Computed values

We ran rev-vdW-DF2 on the reaction SiH3N(CH3)2* → N(CH3)2* + SiH3* on Co/Si-terminated CoSi(100) precovered with 3.2 Me-amd per nm² (1.56 nm² cell, Me-amd: N,N'-dimethylacetamidinate) (remark: this method missed its lab check on clean surfaces' barriers; the layer has a lower arrangement that the search missed; only an estimate, as no saddle converged) and found that its E_TS − E(gas-phase reactant) is 1.34 eV.
When outward hopping of atomic C at the Mo(100) facet (1.3 C atoms/nm², from the lowest-energy site at a depth of 2.15–4.3 Å to the lowest-energy site within 2.15 Å below the surface) is calculated with rev-vdW-DF2 + harmonic transition-state theory (remark: this method missed its lab check), the log₁₀ k (T = 200 °C, k in s⁻¹) is -2.1, the log₁₀ k (T = 300 °C, k in s⁻¹) is 0.6 and the log₁₀ k (T = 400 °C, k in s⁻¹) is 2.5.
We ran r2SCAN+rVV10 on the band of the symmetric Zr-O stretch of OH bonded to Hf and two Zr (one mode per cell) at the reacting site after the step O-H* + HfCl4 → O-HfCl3* + HCl on hydroxylated monoclinic ZrO2(001), with 7.5 bridging OH per nm² (1.1 nm² cell) (remark: the product may have lower forms) and found that its average bond length for the stretching mode is 2.267 Å and its k_∥ (Cartesian, interatomic, along the bond) is 2.9 eV/Å².
We ran LAK ΔSCF on r2SCAN geometries on a metal with a share of the trapped electrons at an O vacancy holding one H (charge -1; with two electrons trapped on metals) in amorphous 5:1:6 indium-gallium-zinc oxide (remark: not checked against measurements; a learned potential made the glass; without the cell's charged background, about 0.2 eV higher per unit of positive charge; most sites may ionize in a larger cell; most sites are probably less stable than at charge +1) and found that its Ga 2p core-level shift (CLS) averaged over 5 Ga sites and referenced to the mean Ga binding energy in the defect-free film is -0.61 eV, its Ga 2p BE shift vs. the defect-free film's Ga mean (lowest of 5 Ga sites) is -0.91 eV, its E_b(Ga 2p, highest of 5 Ga sites) − E_b(Ga 2p, defect-free film mean) is -0.23 eV, its Zn 2p core-level shift (CLS) averaged over 11 Zn sites and referenced to the mean Zn binding energy in the defect-free film is -0.19 eV, its Zn 2p BE shift vs. the defect-free film's Zn mean (lowest of 11 Zn sites) is -0.61 eV and its E_b(Zn 2p, highest of 11 Zn sites) − E_b(Zn 2p, defect-free film mean) is 0.25 eV.
When the intermediate in the aqueous cleavage of the Si-H bond of Si(OH)-H on an edge of a ten-atom cage cut from silicon and capped with H, as on a (100) face (a cluster model of silicon) by HF with H3O⁺ (3 further explicit waters, etchant at 1 mol/L, its parts already together, associative path; at this point: adduct) is calculated with B3LYP-D4/C-PCM, the length of the Si–H bond to the leaving group is 1.476 Å, the interatomic distance between Si and F in the new bond is 1.761 Å and the angle of the new bond relative to the bond to the leaving group is 94 °.
When the reaction As-Se + NH3 → As-NH2 + H-Se of one molecule with one As-Se bond in a-As2Se3 (minimum over the sampled bonds of this type) is calculated with PBE0-D3(BJ) on r2SCAN+rVV10 geometries (remark: barely checked against measurements; a learned potential made the glass; probably about 0.2 eV too low, to judge by coupled cluster on molecules), the ΔE‡ (relative to the separated gas molecule and glass) is 0.61 eV.
When C_Al in tetragonal ordered Ga0.5Al0.5Sb in P-4m2 (ordered alloy) is calculated with r2SCAN+rVV10 with HSE06 band edges (remark: a charge may not be stable; this method missed its lab check), the minimum stable charge q_min is -1 e.
When the Sr_Hf–W_Hf center in monoclinic HfO2 (net charge 0 e) is calculated with DFT (r2SCAN) (remark: such values missed their lab check), the initial-state shift in O 1s core-electron binding energy (ΔCEBE) from its perfect-crystal value, for a single atom 3.1 Å from the defect center is 0.09 eV, the initial-state shift in O 1s core-electron binding energy (ΔCEBE) from its perfect-crystal value, for a single atom 3.2 Å from the defect center is -0.36 eV, the initial-state shift in O 1s core-electron binding energy (ΔCEBE) from its perfect-crystal value, for a single atom 3.3 Å from the defect center is 0.54 eV, the initial-state shift in O 1s core-electron binding energy (ΔCEBE) from its perfect-crystal value, for a single atom 3.6 Å from the defect center is -0.49 eV, the initial-state shift in O 1s core-electron binding energy (ΔCEBE) from its perfect-crystal value, for a single atom 3.7 Å from the defect center is 0.59 eV and the initial-state shift in O 1s core-electron binding energy (ΔCEBE) from its perfect-crystal value, for a single atom 4.0 Å from the defect center is -0.51 eV.
When loss of SiH3 from adsorbed SiH3N(CH3)2, giving N(CH3)2* and SiH3*, on Si-terminated TaSi2(10-12) already carrying 7.9 CH3 per nm² (surface cell area 1.53 nm²) is calculated with RPBE//rev-vdW-DF2 (remark: the layer has a lower arrangement that the search missed; the saddle has no imaginary mode on a rigid slab; the surface itself rearranges; the layer rearranges into a higher form than its reference, and a lower one may exist), the E_TS − E(gas-phase reactant) is 2.91 eV.
We ran DFT (r2SCAN) on Cl on S's site next to P on S's site in 2H-MoS2 in P63/mmc (2H polytype, at the measured lattice, charge 0) (remark: such values missed their lab check, which had only other elements) and found that its initial-state Mo 3d core-level binding-energy shift relative to the perfect crystal, averaged over 3 atoms 1.8 Å from the defect center is -0.07 eV and its initial-state S 2p core-level binding-energy shift relative to the perfect crystal, averaged over 11 atoms 3.5 Å from the defect center is 0.01 eV.
We ran RPBE//r2SCAN+rVV10 on the reaction O-H* + BEt3 → O-BEt2* + C2H6 (first ligand exchange) on α-cristobalite SiO2(101) with a single-silanol density of 4.9 nm⁻² (1.63 nm² supercell) (remark: not checked against measurements) and found that its energy of adsorption of the unreacted species (exothermic taken as negative) is 0.44 eV, its energy of the separated products relative to the separated reactants is -1.18 eV, its E(separated products) − E(separated reactants) at the best site found is -1.19 eV, its pre-desorption reaction energy E_rxn (vs. separated reactants) is -0.86 eV and its desorption energy of the gas-phase product is -0.32 eV.
We ran r2SCAN ΔSCF on r2SCAN+rVV10 geometries on a surface Mg atom (bonded to 5 O; 2.2 Å below the adsorbate-free surface's top heavy atom) beside intact adsorbed Mo(CO)6 on bare MgO(100) (coverage 0.71 per nm²) (remark: its lab check passed, but had no case like this; its calibration, in a metal, may not carry over; a bond of the surface opens) and found that its E_B(Mg 2p3/2) (adsorbate-free surface E_vac = 0, calibrated to one experimental line) is 53.60 eV.
When the reaction CuCl* + H* → Cu* + HCl* on Al/Cu-terminated θ-CuAl2(101) is calculated with harmonic transition-state theory on RPBE//rev-vdW-DF2 (remark: the saddle is only one stage's, and another may be higher; DFT didn't follow the whole path), the log10 of the forward rate constant in site⁻¹ s⁻¹ at 200 °C and unit coverages is -1.7, the log10 of the forward rate constant in site⁻¹ s⁻¹ at 300 °C and unit coverages is 1.0, the log10 of the forward rate constant in site⁻¹ s⁻¹ at 400 °C and unit coverages is 2.9 and the log10 of the reverse rate constant in s⁻¹ at 300 °C, per site at unit coverages is 10.5.
We ran optB88-vdW//rev-vdW-DF2 on the surface reaction ZrBr3* → ZrBr2* + Br* on aluminum-terminated D023-ZrAl3(110) (remark: this method puts whole depositions too far uphill) and found that its energy change of the surface reaction, each species adsorbed on its own is -0.25 eV.
We ran r2SCAN with semicore states on a Zn atom (bonded to 4 O at 1.96 to 2.09 Å) in amorphous In-Zn-O with In:Zn = 2:1 (quenched sample no. 6, free of defects) (remark: such values missed their lab check; a learned potential made the glass; the sign means little, as η is near 1) and found that its ⁶⁷Zn C_Q is -13.5 MHz.
When a Zn atom (neighbours O at 1.87, 1.95, 1.97 and 2.45 Å; nearest metal Zn at 2.74 Å; 2.5 Å from the defect) at an O vacancy (charge +2; the missing O was bonded to 4 Zn; nearest metals Zn at 2.3 Å, Zn at 2.5 Å, Zn at 2.7 Å, Zn at 2.7 Å and Ga at 3.3 Å) in amorphous Ga-Zn-O with Ga:Zn = 1:1 is calculated with HSE06 ΔSCF on r2SCAN geometries (remark: not checked against measurements; a learned potential made the glass; without the cell's charged background, about 0.2 eV higher per unit of positive charge), the zinc 2p core-level binding energy minus its mean value in the film without defects is 0.68 eV.
We ran r2SCAN+rVV10//rev-vdW-DF2 on the bond scission of adsorbed CH2CHCH(CH2)O that gives CH2CCH(CH2)O* and H* on rhodium (100) (remark: not checked against measurements) and found that its energy change of the surface reaction, each species adsorbed on its own is 0.08 eV.
When charge-compensated Ho-doped tetragonal ZrO2 (P42/nmc) with Ho on 6.25% of cation sites and vacancies on 1.56% of O sites (σ = 0, single SQS configuration, Zr30Ho2O63) is calculated with r2SCAN+rVV10 (remark: not checked against measurements), the arithmetic mean of the Voigt and Reuss bulk moduli is 194 GPa and the shear modulus (Voigt–Reuss–Hill average) is 78 GPa.
We ran hybrid DFT (HSE06) on K on Al's site in AlSb in F-43m and found that its zero-phonon line for electron capture in charge state -1 is 0.80 eV, its relaxation energy for electron capture in charge state -1 is 0.43 eV, its mean phonon energy E_ph for capture of an electron by the -1 charge state is 17 meV, its classical electron capture barrier for charge state -1 is 0.08 eV, its luminescence band maximum for radiative capture of an electron by the defect with charge -1 is 0.37 eV and its emission linewidth at 300 K for electron capture by the -1 charge state is 0.36 eV.
When the reaction LaBr3* → La vacancy + LaBr3(g) at a top La atom (originally bonded to 8 Cl) on LaCl3(10-10) (1.96 nm² surface cell) is calculated with r2SCAN+rVV10 (remark: not checked against measurements), the energy cost of releasing the etch product from the surface into the gas phase is 4.95 eV.
When the reaction Sn(NMe2)3* + F* + HNMe2(g) → Sn(NMe2)4* + HF(g) at a top Sn atom (originally bonded to 6 F) on SnF4(001) (1.65 nm² surface cell) is calculated with RPBE//r2SCAN+rVV10 (remark: not checked against measurements; a state may be metastable), the reaction energy ΔE for taking up the ligand is 1.18 eV.
We ran one-shot HSE06 on r2SCAN+rVV10 orbitals and geometries on a free-standing ZrO2 slab (parent phase: polar orthorhombic Pca21, orientation: (010), cation layers: 6) (Ps ∥ c, 2×1 cell, bare, 1 substitutional Ge on the Zr site per 54 Å² cell, dopants in the subsurface (second) cation layer) (remark: the same calculation in r2SCAN+rVV10 missed its lab check) and found that its segregation energy of Ge from the film's middle, negative if favorable is -0.380 eV per Ge.
We ran B3LYP-D4/C-PCM on the second transition state in the aqueous cleavage of the Si-N bond of Si(SiH3)(NH2)2-NHSiH3 (a cluster model of silicon-rich nitride) by HF with H3O⁺ (3 further explicit waters, etchant at 1 mol/L, its parts already together, associative path; at this point: 2 H transfers) and found that its length of the Si–N bond to the leaving group is 1.717 Å and its magnitude of the unstable-mode frequency is 637 cm^-1.
When Ni(CH2CHCH2)Cp adsorbed on Al-terminated Ni2Al3(10-11) is calculated with optB88-vdW//rev-vdW-DF2 (remark: the same calculation in rev-vdW-DF2 missed its lab check), the formation energy relative to gaseous Ni(CH2CHCH2)Cp is -1.27 eV and the formation energy relative to Ni(s), CH4(g) and H2(g) is 8.53 eV.
We ran RPBE//rev-vdW-DF2 on the dissociation of adsorbed CH3CH2CH2 into adsorbed CH3CH2CH and H on Mo/Si-terminated tetragonal MoSi2(110) and found that its activation barrier relative to the adsorbed reactant is 0.78 eV.
We ran optB88-vdW on rev-vdW-DF2 geometries on an ordered monolayer of the alkyne C6H10 (R-C≡CH → RCC* + ½ H2, R = butyl) on pristine (111) facet of Ir (remark: this kind of calculation missed its lab check) and found that its packing density with the lowest energy per molecule among 3.93, 4.49 and 5.24 is 3.93 molecules/nm².
We ran DD-PBE0 on HSE06 geometries on the N_O–Y_Ge center in α-quartz GeO2 in P3121 (charge +1, spin 1/2, about C1 symmetry, nucleus: N with 1 O at 1.33 Å, 1 Ge at 1.89 Å and 1 Y at 2.37 Å, part of the defect and with the most spin) (remark: a lower, rearranged state exists) and found that its a_iso(¹⁴N) is 33.0 MHz, its ¹⁴N anisotropic hyperfine constant b (A∥ = a + 2b) is 36.4 MHz and its spin-up minus spin-down electron count in the atom's Voronoi cell is 0.703 electrons.
When the Be_Ga–Ca_Ga center in wurtzite GaN in P63mc (total magnetic moment 1 μB for q = -1 and 0 μB for q = -2) is calculated with hybrid DFT (HSE06) (remark: the pair isn't bound at some charges; such values missed their lab check), the emission linewidth at 0 K for electron capture by the -1 charge state is 0.44 eV and the free-to-bound emission linewidth at 0 K (hole capture in charge state -2) is 0.39 eV.
We ran r2SCAN+rVV10 on a gain peak (mostly the antisymmetric deformation of CH3 bonded to N; the 2nd highest in wavenumber of 3 such) in the infrared difference spectrum (after less before, reacting groups only, field normal to the surface, 20 cm-1 line width) of the step O-H* + Hf(NMe2)4 → O-Hf(NMe2)3* + HNMe2 on β-Si3N4(0001) with 6.0 OH and 6.0 NH per nm² (1.5 nm² cell) (remark: not checked against measurements; the product may have lower forms) and found that its per-cell gain in infrared absorption intensity, given as that of one equally tall line is 10 km/mol.
We ran RPBE + harmonic transition-state theory on rescaled r2SCAN geometries and vibrations on Cl migration by the interstitial mechanism in IrO2 in P42/mnm (at rest Cl takes a site of O and pushes that atom out, in the fastest direction, along [001], under 1 bar each of HCl and H2, as if the solution stayed dilute and no compound formed) (remark: not checked against measurements; one saddle of the network is mostly a move of host atoms, with an assumed prefactor; an unconverged hop may be higher; a lower path may have been missed; reaching this path from the most stable site may cost more) and found that its log₁₀ of the permeability Φ (atoms m⁻¹ s⁻¹) at 100 °C is -89.1, its log₁₀ of the permeability Φ (atoms m⁻¹ s⁻¹) at 400 °C is -41.9 and its log₁₀ of the permeability Φ (atoms m⁻¹ s⁻¹) at 800 °C is -19.9.
We ran PBE0-D3(BJ) on r2SCAN+rVV10 geometries on the reaction Si-N + HCl → Si-Cl + H-N of one molecule with one Si-N bond in silicon-rich hydrogenated amorphous silicon nitride (SiN:H) with 13% H (modelled as Si52N56H16) (at one 1.76 Å bond picked for a low transition state, with the attacked Si bonded to 3 N and 1 Si, and the leaving N to 3 Si at angles of 106° and 117° to the bond) (remark: the glass is a bond-switching model; the attacked bond doesn't fully break) and found that its calculated Γ–Γ gap of the periodic cell in the product configuration is 3.96 eV.
When V_In near the interface of Al2O3 with cation-terminated In0.5Ga0.5As(001) (3.3 Å into the In0.5Ga0.5As from interface 2, the lower cation-terminated (001) face of In0.5Ga0.5As against Al2O3, at a site bonded to 4 As) is calculated with DFT (r2SCAN) (remark: one site in one model; one charge is only metastable; includes a wider rearrangement of the stack; the defect moves or rebonds away from this site; the same calculation in HSE06 missed its lab check), the Fermi level position above the In0.5Ga0.5As VBM where the stable charge state changes between 0 and -1 is -0.37 eV.